Calculated properties

Within r²SCAN+D3(BJ), K2CdCl4 (potassium cadmium chloride) (space group C2/m, monoclinic) (remark: doubtful: it relaxed to a cell whose proportions differ from the given one's by over 8%) is found to have an effective mass of electrons of 0.46 m_0.